Co₂Mn₄Pd₂Pt (C2/m) by TM (remark: doubtful: it includes the strain energy of another functional's geometry) => E_f -0.01 eV per atom
Ba2CaB2S6 (C2/m), (100) surface, 9.9 Å film by SevenNet-l3i5 (machine-learned potential) => surface formation energy 0.36 J/m^2
AlRh₂Ta (P4/mmm), (110) facet, 8.1 Å film by PBEsol => surface formation energy 2.65 J/m^2
SrAu5Zn, (100) film, about 11 Å thick, with Pt for the outermost Au by PBEsol => average nearest-neighbor distance ⟨dNN⟩ 2.705 Å, distance between the outermost atomic planes 9.270 Å, nearest-neighbor distance between a substituted site and the rest of the film 2.600 Å
CdCu₂SiTe₄ (Pmn2₁) by r2SCAN => mh* (harmonic average over directions) 0.279 m₀
Zr4NbPd3, (110) film, about 7 Å thick, with Ag for the outermost Pd by HSE06 => N(E) within ~0.2 eV of EF 0.926 states/eV per atom
I₂PTa₂Te₇ (P1), close pair by MACE-MPA-0+D3(BJ) (machine-learned potential) (remark: doubtful) => binding energy Eb of the defect pair (negative for attraction) -0.436 eV
CoMg₁₅ (P-6m2), zinc substitutional on magnesium (Zn_Mg) (site 5 of 5), 1 in 45 by PBEsol (remark: doubtful) => N(E) within ~0.4 eV of EF 0.519 states/eV per atom, total spin moment ms of the cell 2.314 μB
Cs2RbTaS2Se2 (Fmm2) by r2SCAN => theoretical band gap Eg 2.79 eV
AgCeCuK₂S₄ (Cm) by PET-OMat-S (machine-learned potential) => V/N 24.3 Å3/atom
RuPdO4 (Cmmm), (100) surface, 9.5 Å film by r2SCAN => N(E) within ~0.2 eV of EF 0.634 states/eV per atom
IrLa₃ (Pnma) by mBEEF => N(E) within ~0.4 eV of EF 1.133 states/eV per atom